At the HSE06 level, intermetallic In7Sn2 (No. 162) (under biaxial strain of -0.8% in the (11-20) plane) shows a volume per atom of 27 Å^3/atom.
According to r2SCAN, ordered Sn0.5Ge0.1Si0.4 (No. 44) has a hole effective mass m_h* harmonically averaged over directions of 0.091 m₀.
According to LDA, intermetallic WGa2 (No. 63) (lattice parameters set to WAl2 values) has an electronic DOS in a window of about ±0.2 eV centered on the Fermi energy of 0.262 states/eV per atom.
According to MS1, ErPdSn (P-62m) has a computed band gap of 0.0 eV.
At the DD-RSH-CAM+SOC level, Mg2Zn3CdSe4Te2 (No. 1) shows a computed band gap of 2.5 eV.
According to HSE06, diindium selenide (In2Se) (No. 166) has an electronic DOS in a window of about ±0.2 eV centered on the Fermi energy of 0.270 states/eV per atom.
According to MACE-MPA-0 (machine-learned potential), CaMnS2O8 (No. 12) has a Hill-averaged shear modulus G_H of 30.78 GPa, an E_VRH of 78.21 GPa, a Voigt-Reuss-Hill Poisson ratio ν_VRH of 0.270, a longitudinal sound speed in the polycrystalline material of 5.798 km s⁻¹, an aggregate shear-wave velocity V_S of 3.252 km s⁻¹ and a Debye temperature (elastic) of 450.9 K.
According to PBEsol+D3(BJ), delafossite LaCuO2 (R-3m) has a computed band gap of 2.4 eV.
According to PBEsol, P4Te3 (R-3m) has an enthalpy of formation of 0.2 eV atom⁻¹.
At the HSE06 level, Ca2BiSb2 (calcium bismuth antimonide) (No. 71) (under biaxial strain of +1.2% in the (100) plane) shows a lowest optical-branch frequency at the BZ center (negative for an imaginary mode) of 55.40 cm^-1.
According to SevenNet-0 (machine-learned potential), intermetallic ScPdGa (No. 63) (remark: without LO-TO splitting) has a highest optical phonon frequency at Γ of 235 cm^-1.
At the HSE06 level, W2Ge3 (tungsten germanide) (No. 139) shows a lowest optical-branch frequency at the BZ center (negative for an imaginary mode) of 82.47 cm^-1.
According to r2SCAN, ordered Cs0.5Rb0.5AlS2 (No. 5) (-3% strain along [010], no Poisson relaxation) has a static dielectric constant ε_0 of 7.
At the HSEsol level, MnRh (Pm-3m) (+2.4% biaxial strain in the (110) plane, other dimensions held) shows a lowest optical-branch frequency at the BZ center (negative for an imaginary mode) of 206.3 cm^-1.
At the PBEsol level, V4GaC2P (P-6m2) shows a lowest optical-branch frequency at the BZ center (negative for an imaginary mode) of 112.0 cm^-1, a phonon resistivity ρ_ph perpendicular to c at T = 300 K of 15.66 μΩ·cm, a phonon contribution to the c-axis resistivity at 300 K of 60.27 μΩ·cm, a λ of 0.233 and an electron mean free path at 300 K of 8.188 nm.
At the LDA level, PbGe5P6 (No. 8) shows an electronic DOS in a window of about ±0.4 eV centered on the Fermi energy of 0.112 states/eV per atom.
According to DSH, Ga2AlP3 (I-4m2) (+1.5% biaxial strain in the (001) plane) has a computed band gap of 2.2 eV.
At the PBEsol level, cadmium monosulfide (CdS) (No. 136) shows a lowest optical-branch frequency at the BZ center (negative for an imaginary mode) of 18.34 cm^-1.
At the HSE06 level, chalcopyrite copper aluminum selenide shows a cell parameter a of 5.637 angstrom, a unit-cell parameter c of 11.05 angstrom, a mass density of 4.702 g cm⁻³, a ⟨d_NN⟩ of 2.413 angstrom and a mean separation ⟨d⟩ between selenium and its 4 closest neighbors of 2.425 angstrom. Experimentally, it has a = 5.6 Å (chalcopyrite, 300 K) and a density of 4.7 g/cm³ (chalcopyrite).
According to SevenNet-0 (machine-learned potential), ordered Mg0.2Cd0.8Se0.4Te0.6 (No. 119) has an enthalpy of formation of -0.7 eV atom⁻¹.
At the r2SCAN level, Bi5SbWO12 (No. 1) shows a volume per atom of 16 Å^3/atom.
At the r2SCAN level, MgCdZnO3 (magnesium cadmium zinc oxide) (No. 156) (under biaxial strain of -1.5% in the (0001) plane) shows a direction-averaged lattice contribution to the thermal conductivity at 300 K of 17.08 W m-1 K-1, a lattice thermal conductivity perpendicular to the c axis at 300 K of 21.49 W m-1 K-1, a c-axis phonon thermal conductivity κ_ph at T = 300 K of 8.265 W m-1 K-1 and a mean phonon thermal conductivity κ_ph at 300 K, excluding phonon-isotope scattering of 18.20 W m-1 K-1.
According to BEEF-vdW, HfNb3Mo2N6 (hafnium niobium molybdenum nitride) (No. 156) has a volume per atom of 11 Å^3/atom.
At the r2SCAN level, intermetallic TaIrRhZn (No. 119) shows a phonon resistivity ρ_ph perpendicular to c at T = 300 K of 33.67 μΩ·cm, a phonon contribution to the c-axis resistivity at 300 K of 5.050 μΩ·cm, a λ of 0.248 and an electron mean free path at 300 K of 13.99 nm.